Computed values

formula & space group & system & functional & remark & formation energy [eV] \\
\hline
Al$_5$Ni & I4/mcm, no. 140 & Al$_\text{Ni}^{0}$ defect, Ni-rich limit, 48-atom supercell & SevenNet-l3i5 (machine-learned potential) & - & 2.91 \\
SnNi$_4$Y$_2$Ge$_3$ & P$\bar{4}$m2, no. 115 & Ge$_\text{i}^{0}$ defect, 30-atom supercell, referenced to the pure elements & vdW-DF-C09 & doubtful: it includes the strain energy of another functional's geometry & 1.83 \\
ordered WS$_{0.5}$Se$_{0.5}$Te & P3m1 & neutral Se vacancy, 24-atom simulation cell, with respect to the elemental phases & r2SCAN & doubtful: it includes the strain energy of another functional's geometry & 3.66 \\
SnSi$_6$C$_7$ & R3, no. 146 & V$_\text{Si}^{0}$ defect (site 2 of 2), 28-atom supercell, referenced to the pure elements & MACE-MPA-0 (machine-learned potential) & - & 5.79 \\
InPd$_3$ & P6$_3$/mmc, no. 194 & In$_\text{Pd}^{0}$ defect, Pd-rich limit, 24-atom supercell & r2SCAN & doubtful & 1.02 \\
TlHgYMg & F$\bar{4}$3m, no. 216 & Y$_\text{Mg}^{0}$ defect, 32-atom supercell, referenced to the pure elements & MACE-MPA-0+D3(BJ) (machine-learned potential) & - & -0.12 \\
Pd$_4$ScCa$_2$Ge$_3$ & P$\bar{4}$m2, no. 115 & N$_\text{i}^{0}$ defect, 30-atom supercell, referenced to the pure elements & TM & doubtful: it includes the strain energy of another functional's geometry & -0.10 \\
Au$_4$V & Fmmm, no. 69 & v$_\text{Au}^{0}$ defect (next to 12 Au), V-rich limit, 30-atom supercell & r2SCAN+D3(BJ)-ATM & doubtful: it includes the strain energy of another functional's geometry & 0.60 \\
AgPdSc & Cmcm, no. 63 & V$_\text{Sc}^{0}$ defect, 36-atom supercell, referenced to the pure elements & r2SCAN & - & 2.62 \\
Cu$_5$AgCo & I4mm, no. 107 & V$_\text{Cu}^{0}$ defect (site 5 of 5), 35-atom supercell, referenced to the pure elements & PET-OMat-S (machine-learned potential) & - & 1.09 \\
Al$_5$InP$_6$ & C222, no. 21 & V$_\text{Al}^{0}$ defect (site 2 of 3), 24-atom supercell, referenced to the pure elements & HSE06 & doubtful: it includes the strain energy of another functional's geometry & 4.57 \\
ordered Ga$_{0.2}$Al$_{0.8}$Sb & I$\bar{4}$, no. 82 & V$_\text{Sb}^{0}$ defect (next to 3 Al and 1 Ga), 30-atom supercell, referenced to the pure elements & vdW-DF-cx & doubtful: it includes the strain energy of another functional's geometry & 3.06 \\